{"compound": "Cs2CeBr6", "space_group": "Fm-3m", "method": "r²SCAN", "net magnetic moment [μB per atom]": 0.00}